Computed values

The Mössbauer hyperfine parameters of 193Ir in Al$_3$GaIrSr (Pmma, no. 51) was studied in r²SCAN, where its quadrupole splitting (QS) at the Ir site equals 1.35 mm/s, its principal component of the electric field gradient at the iridium site equals 8.40 ×10²¹ V/m² and its electric field gradient asymmetry η at the iridium nucleus equals 0.50.

The Mössbauer hyperfine parameters of 197Au in AuNiCa (Imma, no. 74) was studied in r²SCAN, where its quadrupole splitting (QS) at the Au site equals -3.16 mm/s, its principal component of the electric field gradient at the gold site equals -29.7 ×10²¹ V/m² and its electric field gradient asymmetry η at the gold nucleus equals 0.00.

Within r²SCAN, the Mössbauer hyperfine parameters of 197Au in AuPdNiMn (I$\bar{4}$m2, no. 119) is found to have a quadrupole splitting (QS) at the Au site of 0.56 mm/s, a principal component of the electric field gradient at the gold site of 5.24 ×10²¹ V/m² and an electric field gradient asymmetry η at the gold nucleus of 0.00.

Within r²SCAN, the Mössbauer hyperfine parameters of 197Au in AuCu$_5$Pd$_2$ (I4/mmm, no. 139) is found to have a quadrupole splitting (QS) at the Au site of 1.42 mm/s, a principal component of the electric field gradient at the gold site of 13.3 ×10²¹ V/m² and an electric field gradient asymmetry η at the gold nucleus of 0.00.

The Mössbauer signal from 197Au nuclei in AuCe3S6 (Cmc2_1, #36) was studied in r²SCAN, where its quadrupole splitting (QS) at the Au site equals -1.11 mm/s, its principal component of the electric field gradient at the gold site equals -10.2 ×10²¹ V/m² and its electric field gradient asymmetry η at the gold nucleus equals 0.39.

Within r²SCAN, the 197Au Mössbauer spectrum of SrAuGe (P-6m2) is found to have a quadrupole splitting (QS) at the Au site of 3.98 mm/s, a principal component of the electric field gradient at the gold site of 37.5 ×10²¹ V/m² and an electric field gradient asymmetry η at the gold nucleus of 0.00.

The 193Ir Mössbauer spectrum of IrF5 (C2/c) was studied in r²SCAN+rVV10, where its quadrupole splitting (QS) at the Ir site equals -6.89 mm/s, its principal component of the electric field gradient at the iridium site equals -43.6 ×10²¹ V/m² and its electric field gradient asymmetry η at the iridium nucleus equals 0.38.

The Mössbauer hyperfine parameters of 193Ir in Bi$_2$IrTi$_6$ (P$\bar{6}$2m, no. 189) was studied in r²SCAN, where its quadrupole splitting (QS) at the Ir site equals 5.68 mm/s, its principal component of the electric field gradient at the iridium site equals 36.8 ×10²¹ V/m² and its electric field gradient asymmetry η at the iridium nucleus equals 0.09.

Within r²SCAN, the Mössbauer hyperfine parameters of 197Au in InAuPd$_3$ (Cmcm, no. 63) is found to have a quadrupole splitting (QS) at the Au site of -1.48 mm/s, a principal component of the electric field gradient at the gold site of -13.7 ×10²¹ V/m² and an electric field gradient asymmetry η at the gold nucleus of 0.29.

Within r²SCAN, the 193Ir Mössbauer spectrum of Li2IrPdN (P4/mmm) is found to have a quadrupole splitting (QS) at the Ir site of -5.46 mm/s, a principal component of the electric field gradient at the iridium site of -35.4 ×10²¹ V/m² and an electric field gradient asymmetry η at the iridium nucleus of 0.00.

Within r²SCAN, the Mössbauer hyperfine parameters of 193Ir in ZnCu$_2$Ir (I$\bar{4}$m2, no. 119) is found to have a quadrupole splitting (QS) at the Ir site of 0.68 mm/s, a principal component of the electric field gradient at the iridium site of 4.41 ×10²¹ V/m² and an electric field gradient asymmetry η at the iridium nucleus of 0.00.

Within r²SCAN+rVV10, the Mössbauer hyperfine parameters of 197Au in AuAgBaSiTe$_4$ (C2, no. 5) is found to have a quadrupole splitting (QS) at the Au site of -3.53 mm/s, a principal component of the electric field gradient at the gold site of -33.2 ×10²¹ V/m² and an electric field gradient asymmetry η at the gold nucleus of 0.14.

The Mössbauer signal from 193Ir nuclei in Bi2IrO6 (Pc, #7) was studied in r²SCAN, where its quadrupole splitting (QS) at the Ir site equals -4.78 mm/s, its principal component of the electric field gradient at the iridium site equals -30.8 ×10²¹ V/m² and its electric field gradient asymmetry η at the iridium nucleus equals 0.21.

The Mössbauer hyperfine parameters of 197Au in AuAg$_4$Ba$_7$ (Cm, no. 8) was studied in r²SCAN, where its quadrupole splitting (QS) at the Au site equals -0.58 mm/s, its principal component of the electric field gradient at the gold site equals -5.17 ×10²¹ V/m² and its electric field gradient asymmetry η at the gold nucleus equals 0.59.

Within r²SCAN, the Mössbauer hyperfine parameters of 197Au in Au$_2$Gd (I4/mmm, no. 139) is found to have a quadrupole splitting (QS) at the Au site of -1.00 mm/s, a principal component of the electric field gradient at the gold site of -9.45 ×10²¹ V/m² and an electric field gradient asymmetry η at the gold nucleus of 0.08.

The Mössbauer hyperfine parameters of 193Ir in IrScLi$_2$O$_6$ (P2$_1$/c, no. 14) was studied in r²SCAN, where its quadrupole splitting (QS) at the Ir site equals 1.92 mm/s, its principal component of the electric field gradient at the iridium site equals 11.0 ×10²¹ V/m² and its electric field gradient asymmetry η at the iridium nucleus equals 0.92.